[LDA] ringwoodite (dimagnesium silicate), tin dopant on a magnesium site (SnMg), 1 in 16 (remark: doubtful: it includes the strain energy of another functional's geometry): energy of substitution = 6.38 eV